Compound & Case & Method & Remark & Result \\
\hline
Ge(100)-(2×1), with one H on each dimer atom & F atom (bonded to Ge of the surface; F-surface Ge 1.80 Å) of reacted XeF2 (split into Xe (with no bond to the surface) and 2 × F (on Ge)), coverage 0.78 per nm² & HSE06 ΔSCF on r²SCAN+rVV10 geometries & its lab check passed, but had no case like this; other products may be lower & F 1s core-level binding energy (CLBE, from the surface's pre-adsorption vacuum level, aligned to one measured peak) 688.48 eV \\
HfO$_2$ (amorphous) on WSe$_2$ (monolayer) & added F atom (bonded to 2 Hf at 2.08 to 2.13 Å with an angle of 105°; 1.4 Å into the amorphous HfO2 from the interface) at an O dangling bond (backed by two Hf) with F in place of the O (charge 0; 1.4 Å into the amorphous HfO2 from the interface) in a stack & r²SCAN ΔSCF on HSE06+D3(BJ) geometries & atoms' shifts narrowly missed their lab check; one small model of the interface & F 1s binding energy referenced to the valence band maximum of monolayer WSe$_2$, single-line calibrated 684.93 eV \\
chlorinated monoclinic HfO2(-111), with 2.3 terminal Cl and 6.9 bridging Cl per nm² & F atom (bonded to 2 Hf of the surface) of reacted HF (split into F (on Hf) and H (on Cl)), coverage 0.76 per nm² & PBEsol ΔSCF on r²SCAN+rVV10 geometries & its lab check passed, but had no case like this; other products may be lower & F 1s core-level binding energy (CLBE, from the surface's pre-adsorption vacuum level, aligned to one measured peak) 691.12 eV \\
hydroxylated hexagonal La$_2$O$_3$(0001) (10.0 OH/nm²) & F atom (bonded to 3 La of the surface) of reacted F2 (split into 2 × F (on La)), coverage 0.83 per nm² & r²SCAN ΔSCF on r²SCAN+rVV10 geometries & its lab check passed, but had no case like this; one of several forms of this termination; the surface is metastable, as it has a lower form; other products may be lower; a little less sure, as it converged slowly & F 1s core-level binding energy (CLBE, from the surface's pre-adsorption vacuum level, aligned to one measured peak) 687.49 eV \\